Q: What does DFT-PBEsol give for tin diffusion along the Σ5 (310)[001] symmetric tilt grain boundary in fcc rhodium (remark: the same calculation in r2SCAN missed its lab check)?
A: The energy penalty for substitutional occupancy by Sn relative to its most stable state there is 0.00 eV, the energy of substitutional Sn paired with an Rh-site vacancy, relative to the lowest-energy Sn state there is 0.92 eV and the ΔE of the Sn interstitial or interstitialcy vs. the most stable Sn configuration there is 1.03 eV.

Q: What does HSE06 (relaxed in HSE06) give for H interstitial in 4:1:1 (In:Sn:Zn) amorphous In-Sn-Zn oxide (remark: a learned potential made the glass; not checked against measurements; leaves out levels buried in the valence band; some of its traps are shallow in r2SCAN, and may ionise in a larger cell)?
A: The standard deviation of the filled Kohn-Sham defect-level position over sites, q = -1, as OH beside two trapped electrons is 0.37 eV.

Task: estimate the rev-vdW-DF2//r²SCAN+rVV10 result for the reaction TiI* + F* + SiI4(g) → TiI2* + SiFI3(g) at a top Ti atom (originally bonded to 4 O and 2 F) on fluorinated anatase TiO2(101) (10.3 F nm⁻²) (1.16 nm² cell) (remark: not checked against measurements; a state may be metastable).
Answer: reaction energy ΔE for taking up the ligand 0.15 eV

Task: estimate the RPBE ΔSCF on r²SCAN+rVV10 geometries result for a surface Ta atom (bonded to 5 N, and to Se of the adsorbate; 0.6 Å below the adsorbate-free surface's top heavy atom) beside reacted H2Se (split into HSe (on Ta) and H (on N)) on TaN(100) (cubic, clean, distorted) (coverage 0.65 per nm²) (remark: its lab check passed, but had no case like this; the thin slab distorts; the surface is metastable, as it has a lower form; the slab is probably too thin, so it may be 0.4 eV off; other products may be lower).
Answer: Ta 4f7/2 binding energy shift relative to the substrate peak -0.24 eV

Q: What does transition-state theory with Eckart tunneling on ωB97M-V//ωB97X-D3(BJ) give for the gas-phase protolysis Pt(CH3O)(CH3)(cod) + CH3OH → Pt(CH3O)2(cod) + CH4 (cod: 1,5-cyclooctadiene) (remark: this method missed its lab check on rates)?
A: The base-10 logarithm of the limiting high-pressure rate constant k∞ in cm³ molecule⁻¹ s⁻¹ at 100 °C is -37.5, the base-10 logarithm of the limiting high-pressure rate constant k∞ in cm³ molecule⁻¹ s⁻¹ at 200 °C is -32.9, the base-10 logarithm of the limiting high-pressure rate constant k∞ in cm³ molecule⁻¹ s⁻¹ at 300 °C is -29.8 and the base-10 logarithm of the limiting high-pressure rate constant k∞ in cm³ molecule⁻¹ s⁻¹ at 400 °C is -27.6.

Task: estimate the HSE06 on r²SCAN geometries result for an O atom (bonded to 4 In; 3.77 Å from the defect) at an O vacancy holding two H (charge +2; as one H on metal and a hydroxyl; the missing O was bonded to 4 In; nearest metals In at 2.1 Å, In at 2.1 Å, In at 2.4 Å, In at 2.6 Å and In at 3.5 Å) in amorphous In2O3 (remark: such values missed their lab check; a learned potential made the glass).
Answer: ¹⁷O quadrupole coupling C_Q (eQV_zz/h) 5.50 MHz

Q: What does r²SCAN+rVV10 give for zinc blende AlN with In on 8.33% of the cation sites and Gd on 8.33% of the cation sites (stress-free, one quasi-random Al40In4Gd4N48 cell)?
A: The V per cation is 22.66 Å^3.

Q: What does HSE06 on r²SCAN geometries give for an In atom (bonded to 4 O at 2.02 to 2.14 Å) in non-crystalline In–Ga–Zn oxide with [In]:[Ga]:[Zn] = 1:1:2 (defect-free, quenched sample 7) (remark: such values missed their lab check, which had only other elements; a learned potential made the glass)?
A: The ¹¹⁵In quadrupolar coupling constant C_Q is 237 MHz.

Task: estimate the DFT (r2SCAN) result for a P(Si)-As(Si) pair in 4H-carborundum (4H polytype, charge 0, on the Si site with 4 C at 1.88 to 1.89 Å and the Si site with 4 C at 1.89 to 1.90 Å, atom: C with 1 P at 1.67 Å and 2 Si at 1.83 Å, 1.7 Å from the defect).
Answer: ground-state Bader charge of C -2.38 e and change in C Bader charge relative to the perfect crystal 0.35 e

Task: estimate the harmonic transition-state theory on rev-vdW-DF2 result for the reaction Al(N(CH3)2)Br* → AlBr* + N(CH3)2* on Al-terminated D023-ZrAl3(110) (remark: this method missed its lab check on barriers).
Answer: log10 of the forward rate constant in s⁻¹ at 200 °C 4.0, log10 of the forward rate constant in s⁻¹ at 300 °C 5.7, log10 of the forward rate constant in s⁻¹ at 400 °C 6.9 and log10 of the backward rate constant in site⁻¹ s⁻¹ at 300 °C and unit coverages 6.9

Task: estimate the LAK on r²SCAN geometries result for a Zn atom (bonded to 4 O; 2.38 Å from the defect) at interstitial H (charge -1; as a hydroxyl; nearest metals Zn at 2.4 Å, Zn at 2.4 Å, In at 2.6 Å, In at 2.7 Å and Zn at 2.7 Å) in amorphous In-Zn oxide (In:Zn = 1:2) (remark: such values missed their lab check; a learned potential made the glass; it may ionize in a larger cell; metals trap two of the electrons, and in HSE06 such forms are almost never as stable as charge +1; includes a lasting rearrangement of the glass).
Answer: C_Q (e²qQ/h) of ⁶⁷Zn -21.8 MHz

Q: What does HISS give for the C_N substitutional defect near the Al2O3/GaN(0001) interface (1.5 Å into the GaN from interface 1, the Ga face, (0001), of GaN against Al2O3) (remark: one site in one model; includes a wider rearrangement of the stack; its depth differs with its charge; the same calculation in HSE06 missed its lab check)?
A: The thermodynamic charge-state transition energy (+4/+3) from the valence band top of GaN is 0.31 eV, the thermodynamic charge-state transition energy (+3/0) from the valence band top of GaN is 1.28 eV and the thermodynamic charge-state transition energy (+3/-1) from the valence band top of GaN is 1.23 eV.

Task: estimate the r²SCAN+rVV10 result for a single Mo adatom at a square-microfacet (A-type) step on the Mg(0001) surface (remark: this method missed its lab check on barriers; the adatom is metastable, as it's lower once it enters or rearranges the surface).
Answer: step-edge diffusion barrier (hopping along the step's foot) 0.364 eV, Ea for step descent by hopping (initial state at the upper step edge) 0.449 eV and exchange barrier for interlayer transport down the step, measured from the upper-edge site 0.041 eV

Q: What does LAK on r²SCAN geometries give for an O atom (bonded to 1 In and 2 Ga; 3.92 Å from the defect) at an O vacancy holding one H (charge -1; as H on metal; the missing O was bonded to 1 In and 2 Ga; nearest metals Ga at 1.3 Å, Ga at 1.8 Å, In at 2.4 Å, Ga at 3.1 Å and Ga at 3.6 Å) in amorphous indium-gallium oxide (1:5 In:Ga) (remark: such values missed their lab check; a learned potential made the glass; the structure isn't a minimum in HSE06; it may ionize in a larger cell; metals trap two of the electrons, and in HSE06 such forms are almost never as stable as charge +1)?
A: The ¹⁷O quadrupole coupling C_Q (eQV_zz/h) is 4.91 MHz.

Q: What does ωB97M-V/SMD//B3LYP-D4 give for hydrolysis of the Si–O bond in the SiO2 cluster model Si(OH)2F-OSi(OH)3 by H2O in aqueous solution (2 further explicit waters, in pure water, associative path) (remark: this method missed its lab check)?
A: The Gibbs energy of activation at 25 °C taken as the largest increase from the reactants or any preceding minimum is 59.0 kJ/mol and the log10 of the per-bond transition state theory rate in s⁻¹ at 25 °C in pure H2O is 2.5.

Q: What does rev-vdW-DF2 give for an ordered monolayer of the carboxylic acid C5H10O2 (R-COOH → RCOO* + ½ H2, R = butyl) on unmodified rhenium (0001) (5.08 molecules per nm², 1 per cell) (remark: this kind of calculation missed its lab check)?
A: The coating thickness t (highest atom of the surface before coating to highest atom of the monolayer, H ignored) is 7.4 Å.

Task: estimate the r²SCAN on HSE06 geometries result for the Mg(Al) defect in theta-aluminum(III) oxide (charge +1, spin 1, on the Al site with 6 O at a mean 1.93 Å, about Cs symmetry).
Answer: net unpaired spin on all aluminum atoms combined -0.04 electrons, net unpaired spin on all magnesium atoms combined -0.01 electrons and net unpaired spin on all oxygen atoms combined 2.05 electrons

Q: What does DFT (r2SCAN) give for an O atom (bonded to 2 In and 2 Zn; 3.80 Å from the defect) at interstitial H (charge -1; as a hydroxyl; nearest metals In at 2.6 Å, In at 2.6 Å, In at 2.6 Å, Ga at 2.7 Å and Zn at 2.9 Å) in non-crystalline In–Ga–Zn oxide with [In]:[Ga]:[Zn] = 5:1:6 (remark: not checked against measurements; a learned potential made the glass; it may ionize in a larger cell; metals trap two of the electrons, and in HSE06 such forms are almost never as stable as charge +1; includes a lasting rearrangement of the glass; without the cell's charged background, about 0.2 eV higher per unit of positive charge; with the core hole its sign may differ)?
A: The initial-state oxygen 1s core-electron binding energy minus its mean value in the film without defects is -0.17 eV and the defect-induced initial-state shift in the O 1s binding energy of the same atom is 0.10 eV.

Task: estimate the DFT (r2SCAN) result for a Va(O)-Y(La) pair in hexagonal lanthanum sesquioxide in P-3m1, no. 164 (charge -2, on the O site with 6 La at 2.73 Å) (remark: leaves out electrons in basins with no nucleus).
Answer: net Bader charge of one oxygen atom located 3.3 Å from the center of the defect, for the higher-valued of 2 kinds of site there -1.38 e, Q_O (Bader, single atom at r = 3.6 Å from the defect centre) -1.41 e, Q_O (Bader, single atom at r = 3.7 Å from the defect centre) -1.38 e, Q_La (Bader, single atom at r = 4.2 Å from the defect centre) 1.95 e, Q_O (Bader, single atom at r = 4.2 Å from the defect centre) -1.38 e and La QTAIM charge (single atom, 4.3 Å from the defect centre, lower-valued of 2 site types there) 1.93 e

Task: estimate the DFT (r2SCAN) result for Zr diffusion along the Σ13 (320)[001] symmetric tilt grain boundary in fcc Cu (remark: this method missed its lab check; may depend on the cell's width).
Answer: Em of the Zr interstitial/interstitialcy along [2-30] 2.25 eV

Task: estimate the hybrid DFT (HSE06) result for C on O's site next to Ta on Hf's site in monoclinic HfO2 in P21/c (in its lowest form at each charge) (remark: the supercell may bias an open shell's anisotropy; not checked against measurements).
Answer: Fermi level above EV at which the stable charge state changes between -1 and -2, for a hydrostatic volume change of -1.5% 5.608 eV, Fermi level above EV at which the stable charge state changes between -1 and -2, for a hydrostatic volume change of +1.5% 5.470 eV, (-1/-2) charge transition level above the VBM at -2% biaxial strain in the (001) plane 5.720 eV, (-1/-2) charge transition level above the VBM at +2% biaxial strain in the (001) plane 5.372 eV, CTL (-1/-2) referenced to the valence band edge at -1% strain, uniaxial loading along [100] 5.597 eV and CTL (-1/-2) referenced to the valence band edge at +1% strain, uniaxial loading along [100] 5.461 eV

Task: estimate the ωB97X-D3(BJ) result for the gas-phase ligand-exchange reaction Co(CH2CHCH2)(CO)3 + BCl3 → CoCl(CO)3 + BCl2CH2CHCH2.
Answer: reaction entropy change ΔS at 298 K and a pressure of 1 bar 69.2 J/(mol K) and ΣZPE(products) − ΣZPE(reactants) -9.7 kJ/mol

Q: What does r²SCAN+rVV10 give for the reaction InMe3 → InMe2* + Me* (dissociative adsorption) on bare InP(110) facet (1.47 nm² cell) (remark: not checked against measurements)?
A: The binding energy before reaction (negative if bound) is -1.42 eV, the reaction energy relative to the separated reactants is -1.53 eV and the reaction energy relative to the separated reactants, product at the best site found is -1.72 eV.

Q: What does r²SCAN+rVV10 give for the etch step (*O)3Si(OH) + H2O(g) + H2O(g) → (*O)2Si(OH)2 + *OH + H2O(g) (H2O breaking the Si-O back bond, with a second H2O as the proton's relay) on α-quartz SiO2(10-10) with 7.6 vicinal silanols per 100 Å² (1.31 nm² cell)?
A: The zero-point vibrational energy (ZPVE) correction to the barrier height from the adsorbed state is -0.03 eV, the change in zero-point energy from the separated reactants to the transition state is 0.20 eV, the ZPE correction to the coadsorption energy of both molecules before reaction is 0.23 eV and the ZPE(separated products) − ZPE(separated reactants) is 0.10 eV.

Task: estimate the r²SCAN molecular dynamics result for the recoil ejection of TiCl from the surface of TiN(100) with each replaced N exchanged for 3 Cl, 2.8 per nm², starting from the bare surface (kick along the outward normal to the group TiCl as a whole with ligands that it shared with its neighbours, which has 1 Ti-N, 3 Ti-Cl and 1 Cl-Ti bonds to the surface and whose Ti lies 0.48 Å below the highest atom, 0.71 nm² cell at 0 K, one trajectory after a recoil of 10.74 eV).
Answer: increase in potential energy at t = 89.75 fs 5.52 eV, increase in potential energy at t = 110.06 fs 6.22 eV, increase in potential energy at t = 132.97 fs 6.67 eV and increase in potential energy at t = 159.8 fs 6.89 eV

Q: What does LAK on r²SCAN geometries give for a Zn atom (bonded to 5 O; 3.78 Å from the defect) at an O vacancy holding one H (charge -1; as H on metal; the missing O was bonded to 2 In and 2 Zn; nearest metals Zn at 2.1 Å, Zn at 2.2 Å, In at 2.5 Å, In at 2.5 Å and In at 3.2 Å) in amorphous indium-zinc oxide (2:1 In:Zn) (remark: such values missed their lab check; a learned potential made the glass; the structure isn't a minimum in HSE06; it may ionize in a larger cell; metals trap two of the electrons, and in HSE06 such forms are almost never as stable as charge +1; includes a lasting rearrangement of the glass)?
A: The C_Q (e²qQ/h) of ⁶⁷Zn is 17.3 MHz.

Q: What does DFT (r2SCAN) give for vacancy-mediated migration of Y in titanium trialuminide in I4/mmm, no. 139 (on Al's site, paired with a vacancy of Al) (remark: not checked against measurements)?
A: The Eb(solute–vacancy), with Eb > 0 for attraction is 0.54 eV.

Task: estimate the HSE06 ΔSCF on r²SCAN geometries result for an In atom (neighbours O at 2.14, 2.17, 2.20, 2.23, 2.23 and 2.26 Å; nearest metal Zn at 2.98 Å) in non-crystalline In–Ga–Zn oxide with [In]:[Ga]:[Zn] = 2:1:3 (defect-free, quenched sample 3) (remark: not checked against measurements; a learned potential made the glass).
Answer: In 3d core-level binding energy shift relative to the In average in the defect-free film -0.07 eV

Q: What does hybrid DFT (HSE06) give for interstitial Br in rutile GeO2 in P42/mnm (in the lowest form on its migration path) (remark: a rival form or path lies close; not checked against measurements)?
A: The P_min (q = -1, EF at VBM), lowest principal value of the elastic dipole tensor Pij (P > 0 for expansion) is 16.8 eV, the intermediate principal double-force moment of the defect (elastic dipole, positive = expansive), charge -1, Fermi level at the top of the valence band is 47.8 eV and the largest eigenvalue of the defect force-dipole tensor at charge -1, with the Fermi level at the valence band edge (positive when the defect expands the lattice) is 55.9 eV.

Task: estimate the binary-encounter-Bethe (BEB) theory on Hartree-Fock orbitals with an ωB97M-V threshold result for gaseous SiH(NCO) (name: hydrido(isocyanato)silicon) (remark: this method missed its lab check).
Answer: peak value of the total electron ionisation cross-section Q_ion 7.68 Å²

Task: estimate the hybrid DFT (HSE06) result for Ca-doped polar orthorhombic Hf0.75Zr0.25O2 (Pca2₁) with Ca on 6.25% of cation sites and charge-compensating vacancies on 3.12% of O sites (stress-free, one quasi-random Hf23Zr7Ca2O62 cell) (remark: not checked against measurements).
Answer: calculated band gap (counting any defect levels) 5.1 eV

Q: What does r²SCAN-D4/SMD//B3LYP-D4 give for the wet-etch step in which HCl in water breaks the Al-P bond of the AlP cluster model Al(OH)2(H2O)-PH2 (3 further explicit waters, etchant at 1 mol/L, its parts already together, an alternative to the lowest path found, a path on which the metal first binds the new group) (remark: this method missed its lab check; the metal has fewer neighbors than in many solids, so may react far more easily than its film; the metal may hold too few waters; ωB97M-V's barriers on metals are below measured ones)?
A: The Gibbs energy of activation at 25 °C taken as the largest increase from the reactants or any preceding minimum is 40.5 kJ/mol.